{"compound": "GaMo6Ge", "space_group": "Pm-3, No. 200", "method": "r2SCAN meta-GGA", "volume-specific absorption cross-section σ_abs/V of a small sphere in H₂O (400–700 nm) [μm²/μm³]": 8.5, "volume-specific absorption cross-section σ_abs/V of a small sphere in H₂O (700–1350 nm) [μm²/μm³]": 3.7}
{"compound": "Mo4Ta5", "space_group": "P-3m1, No. 164", "method": "r2SCAN meta-GGA", "volume-specific absorption cross-section σ_abs/V of a small sphere in H₂O (400–700 nm) [μm²/μm³]": 12, "volume-specific absorption cross-section σ_abs/V of a small sphere in H₂O (700–1350 nm) [μm²/μm³]": 4.8}
{"compound": "CaNi2Sb2", "space_group": "P4/nmm", "method": "r2SCAN meta-GGA", "volume-specific absorption cross-section σ_abs/V of a small sphere in H₂O (400–700 nm) [μm²/μm³]": 22, "volume-specific absorption cross-section σ_abs/V of a small sphere in H₂O (700–1350 nm) [μm²/μm³]": 8.4}
{"compound": "Pd4Ni3Ta2", "space_group": "C2/m, No. 12", "method": "r2SCAN meta-GGA", "volume-specific absorption cross-section σ_abs/V of a small sphere in H₂O (400–700 nm) [μm²/μm³]": 9.0, "volume-specific absorption cross-section σ_abs/V of a small sphere in H₂O (700–1350 nm) [μm²/μm³]": 3.9}
{"compound": "Zr3MgN", "space_group": "C2/m, No. 12", "method": "r2SCAN meta-GGA", "volume-specific absorption cross-section σ_abs/V of a small sphere in H₂O (400–700 nm) [μm²/μm³]": 17, "volume-specific absorption cross-section σ_abs/V of a small sphere in H₂O (700–1350 nm) [μm²/μm³]": 5.2}
{"compound": "In2AgBa2", "space_group": "C2/m, No. 12", "method": "r2SCAN meta-GGA", "volume-specific absorption cross-section σ_abs/V of a small sphere in H₂O (400–700 nm) [μm²/μm³]": 24, "volume-specific absorption cross-section σ_abs/V of a small sphere in H₂O (700–1350 nm) [μm²/μm³]": 7.7}
{"compound": "ZnCu2Pd9", "space_group": "P4/mmm, No. 123", "method": "r2SCAN meta-GGA", "volume-specific absorption cross-section σ_abs/V of a small sphere in H₂O (400–700 nm) [μm²/μm³]": 17, "volume-specific absorption cross-section σ_abs/V of a small sphere in H₂O (700–1350 nm) [μm²/μm³]": 3.7}
{"compound": "InZnAgY", "space_group": "F-43m, No. 216", "method": "r2SCAN meta-GGA", "volume-specific absorption cross-section σ_abs/V of a small sphere in H₂O (400–700 nm) [μm²/μm³]": 15, "volume-specific absorption cross-section σ_abs/V of a small sphere in H₂O (700–1350 nm) [μm²/μm³]": 4.7}
{"compound": "AuAg3", "space_group": "Pmmm, No. 47", "method": "r2SCAN meta-GGA", "volume-specific absorption cross-section σ_abs/V of a small sphere in H₂O (400–700 nm) [μm²/μm³]": 45, "volume-specific absorption cross-section σ_abs/V of a small sphere in H₂O (700–1350 nm) [μm²/μm³]": 0.72}
{"compound": "Ag2PdGeSe4", "space_group": "I-4", "method": "r²SCAN+rVV10", "volume-specific absorption cross-section σ_abs/V of a small sphere in H₂O (400–700 nm) [μm²/μm³]": 17, "volume-specific absorption cross-section σ_abs/V of a small sphere in H₂O (700–1350 nm) [μm²/μm³]": 17}
{"compound": "CsCl-type CdLa", "space_group": "Pm-3m, No. 221", "method": "r2SCAN meta-GGA", "volume-specific absorption cross-section σ_abs/V of a small sphere in H₂O (400–700 nm) [μm²/μm³]": 23, "volume-specific absorption cross-section σ_abs/V of a small sphere in H₂O (700–1350 nm) [μm²/μm³]": 5.6}
{"compound": "Sr2CoAsN", "space_group": "P4/mmm", "method": "r2SCAN meta-GGA", "volume-specific absorption cross-section σ_abs/V of a small sphere in H₂O (400–700 nm) [μm²/μm³]": 15, "volume-specific absorption cross-section σ_abs/V of a small sphere in H₂O (700–1350 nm) [μm²/μm³]": 9.1}
{"compound": "Au9Ti", "space_group": "C2/m, No. 12", "method": "r2SCAN meta-GGA", "volume-specific absorption cross-section σ_abs/V of a small sphere in H₂O (400–700 nm) [μm²/μm³]": 16, "volume-specific absorption cross-section σ_abs/V of a small sphere in H₂O (700–1350 nm) [μm²/μm³]": 3.3}
{"compound": "ZnCu2Zr", "space_group": "Fm-3m, No. 225", "method": "r2SCAN meta-GGA", "volume-specific absorption cross-section σ_abs/V of a small sphere in H₂O (400–700 nm) [μm²/μm³]": 17, "volume-specific absorption cross-section σ_abs/V of a small sphere in H₂O (700–1350 nm) [μm²/μm³]": 6.5}
{"compound": "Pt2As", "space_group": "C2/m", "method": "r2SCAN meta-GGA", "volume-specific absorption cross-section σ_abs/V of a small sphere in H₂O (400–700 nm) [μm²/μm³]": 13, "volume-specific absorption cross-section σ_abs/V of a small sphere in H₂O (700–1350 nm) [μm²/μm³]": 4.1}
{"compound": "Y3Mg3PdGe2", "space_group": "P-62m", "method": "r2SCAN meta-GGA", "volume-specific absorption cross-section σ_abs/V of a small sphere in H₂O (400–700 nm) [μm²/μm³]": 14, "volume-specific absorption cross-section σ_abs/V of a small sphere in H₂O (700–1350 nm) [μm²/μm³]": 5.5}